r2SCAN meta-GGA run on Pd5SiSb (P4/mmm, no. 123) finished: states at the Fermi level = 0.35 per eV per atom
r2SCAN meta-GGA run on Ba3Ca5 (R-3m) finished: states at the Fermi level = 0.84 per eV per atom